- YRh2Pd3 [Cmmm]: r²SCAN principal EFG component Vzz at the Y site 7.47 ×10²¹ V/m², yttrium electric field gradient (EFG) asymmetry parameter 0.16, principal EFG component Vzz at the Rh site 3.80 ×10²¹ V/m², rhodium electric field gradient (EFG) asymmetry parameter 0.66
- Nb3SiC [Cmcm]: r²SCAN maximum ρλ over the transport axes 22.6 ×10⁻¹⁶ Ω m²
- RbHgPuS3 [Cmcm]: r2SCAN+rVV10 modulus of the Pu atomic spin moment with SO coupling 4.60 μ_B, spin contribution to the total magnetic moment with SOC 4.86 μB per formula unit
- InNbSeS [P3m1]: r²SCAN average Bader charge of In 0.36 e, average Bader charge of Nb 1.50 e, average Bader charge of Se -0.84 e, average Bader charge of S -1.02 e
- C17H14N2O4 [P-1]: r²SCAN r²SCAN bandgap excluding SOC 2.43 eV
- ordered MnI1.5Cl0.5 [C2/m]: r2SCAN+U+rVV10 shifted to the HSE06 gap zero-frequency electronic refractive index 2.07, high-frequency dielectric constant 4.29, refractive index n (λ = 589 nm) 2.14, zero-frequency electronic birefringence Δn(0) 0.051, Δn(589 nm) 0.062, Abbe coefficient 20
- Mg3Pd [P63/mmc]: r²SCAN shear elastic modulus 19.5 GPa, Young modulus 53.2 GPa, Poisson's ratio 0.36, theoretical density 3.84 g cm⁻³, incompressibility K 63.7 GPa, universal anisotropic index 0.83
- YSiS3 [P21/c]: r²SCAN energy above the convex hull 32 meV/atom, energy of cohesion 5.05 eV per atom, theoretical density 3.31 g cm⁻³
- V2O2(CN2) [P-3m1]: r²SCAN energy separation between the spin-up and spin-down valence band maxima 2.00 eV, onset of opposite-spin states above the bottom of the conduction band 0.86 eV
- Ca4Pt4Si3 [C2/c]: r²SCAN Fermi-level DOS including spin-orbit effects 0.24 per eV per atom, E_coh (SOC) 4.97 eV per atom
- BiCdO3 [R3]: r2SCAN shifted to the HSE06 gap calculated absorption edge offset above Eg 0.59 eV, photon energy at which the direct absorption coefficient reaches 10 μm⁻¹ 2.37 eV, 589 nm absorption coefficient due to k-conserving transitions 0.00 per μm, ideal solar cell efficiency for a 0.5 μm thick absorber with direct absorption only 10.4 %
- V2AuAl [I4/mmm]: r²SCAN bulk elastic modulus 142 GPa
- ScIr3B4 [P63/m]: r²SCAN average Bader volume per Sc atom 9.0 Å³, average Bader volume per Ir atom 16.4 Å³, average Bader volume per B atom 6.9 Å³
- LaCoAl6 [P4/mmm]: r²SCAN calculated band gap 0.00 eV
- LaMgZnGe2 [I-4m2]: r²SCAN unscreened free-carrier plasma energy ħω_p 4.75 eV, lowest of the three principal unscreened plasma energies 3.47 eV, lowest plasmon energy 13.86 eV, solar-weighted absorptance of an optically thick sample 44 %, T_lum (film thickness 10 nm) 21 %, hyperbolic window width 0.00 eV
- TlHgPF6 [Cm]: r2SCAN+rVV10 electron band mass 0.61 m₀
- C20H18Br4Cl2I2N2O2 [P-1]: r2SCAN+rVV10 me* (DOS) 5.7 m₀, effective conduction band density of states (300 K) 3.4e+20 cm⁻³, energy separation between the two lowest conduction bands 1.09 eV, hole mass 12 m₀, mh* (DOS) 13 m₀, effective DOS Nv (T = 300 K) 1.1e+21 cm⁻³
- TiMnCo2 [P4/mmm]: r²SCAN unscreened free-carrier plasma energy ħω_p 3.43 eV, lowest of the three principal unscreened plasma energies 2.94 eV, lowest plasmon energy 15.72 eV, solar-weighted absorptance of an optically thick sample 46 %, T_lum (film thickness 10 nm) 13 %, hyperbolic window width 0.00 eV
- CaSbS3 [Pnma]: r²SCAN Fermi-level DOS including spin-orbit effects 0.21 per eV per atom
- P3N3Cl3F3 [Cmc21]: r2SCAN+rVV10 electron occupation of the 3p subshell per phosphorus atom 1.4, occupied P 3p band center relative to the valence band maximum -5.79 eV, electron occupation of the 2p subshell per nitrogen atom 4.4, occupied N 2p band center relative to the valence band maximum -2.45 eV, electron occupation of the 3p subshell per chlorine atom 5.2, occupied Cl 3p band center relative to the valence band maximum -2.22 eV
- TiTaB3 [Cmcm]: r²SCAN elastic stiffness constant C44 255 GPa, elastic stiffness constant C55 268 GPa, elastic stiffness constant C66 259 GPa
- Ca2SiO3Cl2 [I4/m]: HSE calculated direct gap Eg^dir 6.84 eV, calculated band gap in the presence of spin-orbit coupling 6.69 eV
- Gd2GeWO8 [I-4]: HSE calculated band gap 4.59 eV
- Gd2Re2Si2B [C2/m]: r²SCAN Gd 5d partial density of states at the Fermi level per eV per Gd atom 0.51, Gd 4f partial density of states at the Fermi level per eV per Gd atom 0.035, Re 5d partial density of states at the Fermi level per eV per Re atom 0.83, Si 3p partial density of states at the Fermi level per eV per Si atom 0.15, B 2p partial density of states at the Fermi level per eV per B atom 0.15
- ZrNi4Ru [F-43m]: r²SCAN unscreened free-carrier plasma energy ħω_p 3.00 eV, lowest plasmon energy 9.42 eV, plasmonic FOM (−Re ε/Im ε) at 633 nm 0.07, solar-weighted absorptance of an optically thick sample 35 %, T_lum (film thickness 10 nm) 17 %, average interband ε₂ between 800 and 2500 nm 68
- PuZrAs2 [R-3m]: r²SCAN reflectance at 450 nm 40 %, reflectance at 550 nm 40 %, reflectance at 633 nm 42 %, reflectance at 650 nm 44 %
- SrLaTa2O3N3 [P1]: r²SCAN average Bader volume per Sr atom 15.7 Å³, average Bader volume per La atom 18.2 Å³, average Bader volume per Ta atom 9.5 Å³, average Bader volume per O atom 12.4 Å³, average Bader volume per N atom 14.0 Å³
- C16H4F10N4 [P-1]: r2SCAN+rVV10 nearest-neighbour bond length d(C–H) 1.08 Å, nearest-neighbour bond length d(C–F) 1.33 Å, nearest-neighbour bond length d(C–N) 1.33 Å, closest C–C contact distance 1.36 Å
- HgGa2Se2 [R-3m]: GW (G₀W₀@r2SCAN) calculated band gap 2.23 eV
- YRh4GaSn2 [R-3m]: r²SCAN nearest-neighbour bond length d(Rh–Ga) 2.41 Å, nearest-neighbour bond length d(Rh–Sn) 2.64 Å, nearest-neighbour bond length d(Y–Rh) 2.99 Å
- BaMnIn2I6 [R3]: r2SCAN+U+rVV10 calculated band gap 2.86 eV
- RbTlPaCl6 [P-31c]: r2SCAN+rVV10 shifted to the HSE06 gap zero-frequency electronic refractive index 1.68, high-frequency dielectric constant 2.82, refractive index n (λ = 589 nm) 1.70, zero-frequency electronic birefringence Δn(0) 0.035, Δn(589 nm) 0.037, Abbe coefficient 41